Calculations on an isolated slab with 6 metal-atom layers built from bulk ferroelectric Pca21 ZrO2 in the (010) orientation (polar axis: c, biaxial strain: +1.5%, adsorbates: none) with one-shot HSE06 on r²SCAN+rVV10 orbitals and geometries (remark: this method missed its lab check; it may have no barrier to the lower form; only metastable; the k-mesh can miss a band edge) yield an ionization energy from the bulk VBM averaged over both surfaces of 8.52 eV. Calculations on an isolated slab with 6 metal-atom layers built from bulk ferroelectric Pca21 HfO2 in the (001) orientation (polar along c, each face carrying 3 H2O per 26 Å² cell, with 1 H⁺ fewer on the positive face and 1 more on the negative face) with one-shot HSE06 on r²SCAN+rVV10 orbitals and geometries (remark: not checked against measurements; some molecules are loosely bound and turn easily; sensitive to the arrangement of H; the k-mesh can miss a band edge) yield an ionization energy at the positive polar face of 7.14 eV and an ionization energy of the negative polar surface of 6.02 eV.